When a slab model of the antipolar orthorhombic Pbca HfO2 (010) surface (free-standing, 6 cation layers) (indexed on a 10.0 × 5.2 × 5.0 Å cell, at -3% biaxial strain, bare) is calculated with r²SCAN+rVV10 (remark: not checked against measurements), the effective coordination number in cation layer 1 (counted from the surface, mean of both faces) is 5.0, the effective coordination number in cation layer 2 (counted from the surface, mean of both faces) is 6.5 and the effective coordination number in cation layer 3 (counted from the surface, mean of both faces) is 6.8.
We ran r²SCAN+rVV10 on a free-standing (001) slab of tetragonal (P42/nmc) ZrO2 with 6 cation layers (indexed on a 3.6 × 3.6 × 5.2 Å cell, with 2 NH3 taken up on each face per 26 Å² cell) (remark: not checked against measurements; it may have no barrier to the lower form; only metastable) and found that its effective coordination number in cation layer 1 (counted from the surface, mean of both faces) is 5.3, its effective coordination number in cation layer 2 (counted from the surface, mean of both faces) is 5.6 and its effective coordination number in cation layer 3 (counted from the surface, mean of both faces) is 6.1.
We ran r²SCAN+rVV10 on a free-standing (010) slab of polar orthorhombic (Pca21) Hf0.5Zr0.5O2 with 4 cation layers (polar axis c, Hf and Zr in alternate planes, bare) (remark: not checked against measurements) and found that its effective coordination number in cation layer 1 (counted from the surface, mean of both faces) is 5.4 and its effective coordination number in cation layer 2 (counted from the surface, mean of both faces) is 6.8.